When In at the Ge position (InGe) (site 1 of 3) in Ca$_{2}$Ir$_{3}$NiGe$_{4}$ (C222) (on 1 of 12 sublattice sites) is calculated with MS2 (remark: doubtful: it includes the strain energy of another functional's geometry), the substitution energy E$_{sub}$ is 0.79 eV.
When Ir at the Ti position (IrTi) in Ti$_{2}$Ag (I4/mmm) (on 1 of 18 sublattice sites) is calculated with HSE (remark: doubtful: this method may have relaxed the cell to another structure than the given one), the substitution energy E$_{sub}$ is -0.33 eV.
We ran DFT-LDA on Sb at the Se position (SbSe) (site 3 of 4) in HfZr$_{2}$TaSe$_{8}$ (P2/m) (on 1 of 16 sublattice sites) (remark: doubtful: it includes the strain energy of another functional's geometry) and found that its substitution energy E$_{sub}$ is 1.64 eV.
When Pb at the In position (PbIn) (6-fold site) in Ba$_{2}$In$_{2}$O$_{5}$ (Ima2) (on 1 of 8 sublattice sites) is calculated with GGA-PBEsol, the substitution energy E$_{sub}$ is 1.94 eV.
When Cd at the Mg position (CdMg) in Mg$_{2}$In$_{9}$Bi (P4/mmm) (on 1 of 4 sublattice sites) is calculated with MACE-MPA-0 (machine-learned potential), the substitution energy E$_{sub}$ is 0.20 eV.
When K at the Sc position (KSc) in NaCl-type ScS (on 1 of 16 sublattice sites) is calculated with r²SCAN (remark: doubtful), the substitution energy E$_{sub}$ is 1.40 eV.
When Ti at the Sn position (TiSn) in IrSn$_{2}$ (Fm$\bar{3}$m) (on 1 of 16 sublattice sites) is calculated with DFT-LDA (remark: doubtful: it includes the strain energy of another functional's geometry), the substitution energy E$_{sub}$ is -1.09 eV.
We ran r²SCAN on Ca at the Ba position (CaBa) in rhombohedral BaCN$_{2}$ (on 1 of 12 sublattice sites) and found that its substitution energy E$_{sub}$ is -0.04 eV.
When Ag substituting for Ti in tetragonal SrTiO3 (I4/mcm) (1 in 8) is calculated with GGA-PBEsol, the substitution energy E$_{sub}$ is 11.00 eV.
When Ru at the Pt position (RuPt) in Pt$_{2}$Al$_{3}$ (P$\bar{3}$m1) (on 1 of 18 sublattice sites) is calculated with GGA-PBEsol, the substitution energy E$_{sub}$ is 1.29 eV.
We ran DFT-LDA on Co at the Bi position (CoBi) in SrBi$_{2}$O$_{6}$ (P$\bar{3}$1m) (on 1 of 6 sublattice sites) (remark: doubtful: it includes the strain energy of another functional's geometry) and found that its substitution energy E$_{sub}$ is 1.38 eV.
When Cu at the Zn position (CuZn) (site 3 of 4) in MgZn$_{2}$O$_{3}$ (Amm2) (on 1 of 8 sublattice sites) is calculated with vdW-DF (remark: doubtful: it includes the strain energy of another functional's geometry), the substitution energy E$_{sub}$ is 2.35 eV.